Computed values

LaPdZnGe2 (I-4m2, no. 119), In at the Zn position (InZn), on 1 of 5 sublattice sites / vdW-DF-cx (remark: doubtful: it includes the strain energy of another functional's geometry) / substitution energy E_sub: 0.56 eV
Mo4AlGeC2 (P-6m2, no. 187), Pb at the Ge position (PbGe), on 1 of 4 sublattice sites / rSCAN (remark: doubtful: it includes the strain energy of another functional's geometry) / substitution energy E_sub: 1.55 eV
WPd12 (Im-3, no. 204), Zn at the Pd position (ZnPd), on 1 of 24 sublattice sites / HSE / substitution energy E_sub: -1.37 eV
AgP3O8 (C2/m, no. 12), Pt at the Ag position (PtAg), on 1 of 4 sublattice sites / PET-OMat-S (machine-learned potential) / substitution energy E_sub: 2.86 eV
Rh8Pt3 (C2/m), Au substituting for Rh (site 1 of 4), 1 in 24 / WC (remark: doubtful: it includes the strain energy of another functional's geometry) / substitution energy E_sub: 0.70 eV
ordered GaP0.875As0.125 (P3m1, no. 156), Zn at the Ga position (ZnGa) (site 6 of 8), on 1 of 24 sublattice sites / DFT-LDA / substitution energy E_sub: 0.69 eV
RbLiCrO4 (P63), Pt substituting for Li, 1 in 6 / GGA-PBEsol / substitution energy E_sub: 5.20 eV
rhombohedral Bi (R-3m, no. 166), substitutional Ge (GeBi), on 1 of 32 sublattice sites / r²SCAN (remark: doubtful) / substitution energy E_sub: 0.74 eV